First-principles data

According to PET-OMat-S (machine-learned potential), Nb2MoGe6 (space group C222) has an atomic volume of 16.2 Å3/atom.
According to PBEsol, Te substituting for Zn in wurtzite ZnO (space group P63mc) (1 in 18) has a substitution energy of 4.07 eV.